Cr2Fe3Al3 (Immm) by DFT (r2SCAN) -> avg. Bader charge (Cr) 0.06 e, avg. Bader charge (Fe) -1.59 e, avg. Bader charge (Al) 1.55 e
BaCu2Ga3 (Cmcm) by DFT (r2SCAN) -> imaginary part of the interband dielectric function at 0.5 eV 35, imaginary part of the interband dielectric function at 0.75 eV 20, imaginary part of the interband dielectric function at 1 eV 25, imaginary part of the interband dielectric function at 1.25 eV 42, imaginary part of the interband dielectric function at 1.5 eV 38, imaginary part of the interband dielectric function at 2 eV 26
IrZnIn2 (P63/mmc) by DFT (r2SCAN) -> average volume per atom 18 Å3/atom
KLaMnTe3 (Cmcm) by r2SCAN+rVV10 -> energy separation to the next valence band of the same spin 0.00 eV
Y2FeAl3 (R-3m) by DFT (r2SCAN) -> number of 4d electrons per yttrium atom in filled states 2.2, occupied Y 4d band center relative to the Fermi level -1.96 eV, number of 3d electrons per iron atom in filled states 6.6, occupied Fe 3d band center relative to the Fermi level -2.70 eV, number of 3p electrons per aluminum atom in filled states 2.4, occupied Al 3p band center relative to the Fermi level -2.87 eV
YPd3Zn9 (C2/m) by DFT (r2SCAN) -> average volume per atom 16 Å3/atom
NaTl2PaS4 (P2/m) by r2SCAN+rVV10 -> electron m* at 3° relative to [101] 1.5 m₀, b-axis electron effective mass 3.8 m₀, electron m* at 11° relative to [10−1] 7.6 m₀
CeOI (P4/nmm) by r2SCAN+rVV10 -> number of 5p electrons per iodine atom in filled states 5.3, occupied I 5p band center relative to the valence band maximum -3.61 eV
Sr2MnNbO6 (I4/m) by r2SCAN+U -> avg. Bader charge (Sr) 1.63 e, avg. Bader charge (Mn) 1.87 e, avg. Bader charge (Nb) 2.82 e, avg. Bader charge (O) -1.33 e
LaCu2AlS4 (I222) by DFT (r2SCAN) -> number of 3p electrons per sulfur atom in filled states 4.8, occupied S 3p band center relative to the valence band maximum -4.63 eV
MgZrF6 (Fm-3m) by hybrid DFT (HSE06) -> calculated lowest direct bandgap 9.15 eV, calculated energy gap including spin-orbit interaction 9.11 eV
Rb2Al2Si3O10 (Fdd2) by DFT (r2SCAN) -> electric field gradient Vzz at Rb 3.02 ×10²¹ V/m², EFG asymmetry parameter η at the Rb site 0.65, modulus of the rubidium nuclear quadrupole coupling e²Qq/h 9.73 MHz, highest Rb NQR frequency 5.20 MHz, electric field gradient Vzz at Al -0.47 ×10²¹ V/m², EFG asymmetry parameter η at the Al site 0.84
NbPt12Zn3 (P4/mmm) by DFT (r2SCAN) -> elastic modulus c11 328 GPa, elastic modulus c12 198 GPa, elastic modulus c13 202 GPa, elastic modulus c33 320 GPa, elastic modulus c44 109 GPa, elastic modulus c66 110 GPa
AgRhSnS4 (Imma) by DFT (r2SCAN) -> number of 5p electrons per tin atom in filled states 1.9, number of 3p electrons per sulfur atom in filled states 4.6, occupied S 3p band center relative to the valence band maximum -3.29 eV
Rb2MnHf2Se6 (C2/m) by r2SCAN+rVV10 -> minimum hafnium–selenium bond distance d_min 2.67 Å, minimum manganese–selenium bond distance d_min 2.72 Å, minimum rubidium–selenium bond distance d_min 3.37 Å
Cu2AuInS4 (I-42m) by DFT (r2SCAN) -> electric field gradient Vzz at Cu -0.77 ×10²¹ V/m², EFG asymmetry parameter η at the Cu site 0.00, modulus of the copper nuclear quadrupole coupling e²Qq/h 4.11 MHz, highest Cu NQR frequency 2.05 MHz, electric field gradient Vzz at In -4.78 ×10²¹ V/m², EFG asymmetry parameter η at the In site 0.00